Simulation summary

Within r²SCAN, vanadium gallium carbide (V4GaC3) in P6_3/mmc is found to have a bulk modulus B of 237 GPa.
Within r²SCAN+rVV10, NaPdPS4 in I4/mcm is found to have a bulk modulus B of 27 GPa.
Within r²SCAN, α-VIr in Cmmm is found to have a bulk modulus B of 278 GPa.
Within r²SCAN, Ba5SiI4 in I4/m is found to have a bulk modulus B of 24 GPa.
scandium nickel silicide (Sc3Ni4Si4) in Immm was studied in r²SCAN+rVV10, where its bulk modulus B equals 154 GPa.
the Zr-Nb-Ni compound ZrNbNi6 in P-6m2 was studied in r²SCAN, where its bulk modulus B equals 210 GPa.
Li2Ni5Si in P4/mmm was studied in r²SCAN, where its bulk modulus B equals 99 GPa.
nickel beryllium silicide (Ni4Be3Si) in R-3m was studied in r²SCAN, where its bulk modulus B equals 205 GPa.
Within r²SCAN+rVV10, hafnium sulfide (HfS3) in P2_1/m is found to have a bulk modulus B of 45 GPa.
titanium molybdenum carbide (TiMoC2) in P6_3/mmc was studied in r²SCAN, where its bulk modulus B equals 317 GPa.
Within r²SCAN, manganese boride (Mn5B6) in Cmmm is found to have a bulk modulus B of 246 GPa.
Within r²SCAN+rVV10, strontium tin selenide (SrSn3Se4) in Pm is found to have a bulk modulus B of 33 GPa.